PBEsol+DMFT run on orthorhombic GeNiZr (Pnma, No. 62), [100] axis strained by +3%, remaining dimensions unchanged finished: maximum PM-phase persistent d-shell moment = 0.052 μ_B, largest instantaneous d-electron local moment = 1.016 μ_B, quasiparticle mass enhancement 1/Z = 1.175
LDA run on PdPtSi2 (P4mm) finished: frequency of the lowest Γ-point optical mode (negative values denote imaginary frequencies) = 119.8 cm⁻¹
PBE0 run on orthorhombic C3H20N4S10 (Fmm2, No. 42) finished: computed energy gap = 3.20 eV
r²SCAN run on Ti4MnPd3 (P4/mmm) finished: bulk modulus K = 172 GPa